patrónite (vanadium tetrasulfide) by r2SCAN+rVV10 → largest spin moment within a sphere 0.96 μB, best other order less best altermagnet -53 meV per magnetic atom